Calculated properties

* amorphous Al2O3 with 7.2 F per nm², RuO4 adsorbed, 1.11 nm² cell, gas at 10 Pa: transition-state theory on optB88-vdW//r²SCAN+rVV10 (remark: not checked against measurements; one patch of a glass that a learned potential made; the slab has a lower form) log10(θ) at adsorption-desorption equilibrium for the intact molecule, 250 °C, reactions ignored -4.2
* amorphous SiO2 with 4.1 OH/nm², Mo(CO)6 adsorbed on a full inhibitor layer of methanesulfonic acid (bound by MeSO3H + OH* → CH3SO3* + H2O; 3.4 per nm²), less one molecule per cell,, in-plane cell area 1.45 nm², pressure of the gas 10 Pa: transition-state theory on rev-vdW-DF2//r²SCAN+rVV10 (remark: not checked against measurements; one patch of a glass that a learned potential made; the slab has a lower form; with estimated vibrations) log10(θ) at adsorption-desorption equilibrium for the intact molecule, 250 °C, reactions ignored -5.7
* amorphous Si3N4 with 4.3 NH2 and 4.3 NH per nm², MoCl5 adsorbed on a full inhibitor layer of acetylacetone (enol) (bound by Hacac + NH2* → C5H7O2* + NH3; 3.4 per nm²), less one molecule per cell,, 1.16 nm² cell, gas at 10 Pa: transition-state theory on HSE06-D3(BJ)//r²SCAN+rVV10 (remark: not checked against measurements; one patch of a glass that a learned potential made; the slab has a lower form; with estimated vibrations) log10(θ) at adsorption-desorption equilibrium for the intact molecule, 400 °C, reactions ignored -4.7
* Ru(0001) (clean surface), HfCl4 adsorbed on a full inhibitor layer of aniline (bound by aniline → C6H6N* + ½ H2; 1.9 per nm²), in-plane cell area 1.57 nm², pressure of the gas 10 Pa: transition-state theory on rev-vdW-DF2//r²SCAN+rVV10 (remark: not checked against measurements; with estimated vibrations) log10(θ) at adsorption-desorption equilibrium for the intact molecule, 250 °C, reactions ignored 0.0
* W(110) (clean surface), tricarbonyl(cycloheptatriene)molybdenum adsorbed on a full inhibitor layer of acetic acid (bound by AcOH → C2H3O2* + ½ H2; 7.4 per nm²), less one molecule per cell,, in-plane cell area 1.48 nm², pressure of the gas 10 Pa: transition-state theory on r²SCAN+rVV10 (remark: not checked against measurements; with estimated vibrations) log10(θ) at adsorption-desorption equilibrium for the intact molecule, 250 °C, reactions ignored -9.7
* bare TiN(100), bis(ethylcyclopentadienyl)ruthenium adsorbed on a full inhibitor layer of trimethoxy(phenyl)silane (bound by SiPh(OMe)3 → SiC8H11O2* + CH3O*; 1.1 per nm²), 1.78 nm² cell, gas at 10 Pa: transition-state theory on r²SCAN+rVV10 (remark: not checked against measurements; with estimated vibrations) log10(θ) at adsorption-desorption equilibrium for the intact molecule, 250 °C, reactions ignored -5.2
* amorphous HfO2 with 6.7 OH/nm², bis(cyclopentadienyl)dimethylhafnium adsorbed on a full inhibitor layer of acetylacetone (enol) (bound by Hacac + OH* → C5H7O2* + H2O; 3.3 per nm²), less one molecule per cell,, in-plane cell area 1.19 nm², pressure of the gas 10 Pa: transition-state theory on rev-vdW-DF2//r²SCAN+rVV10 (remark: not checked against measurements; one patch of a glass that a learned potential made; with estimated vibrations) log10(θ) at adsorption-desorption equilibrium for the intact molecule, 250 °C, reactions ignored -9.6